Task: estimate the DFT-r2SCAN result for monoclinic ordered K₂Zn₀.₅Hg₀.₅Cl₄ [Pm].
Answer: mean distance from the K site to its first shell of neighbours 3.442 Å

Q: What does DFT-PBEsol give for K2Cu2Cl3Br3 [Cm]?
A: The mean distance from the K site to its first shell of neighbours is 3.673 Å.

Q: What does DFT-PBEsol give for monoclinic K₃Bi₂ [C2/c]?
A: The mean distance from the K site to its first shell of neighbours is 3.828 Å.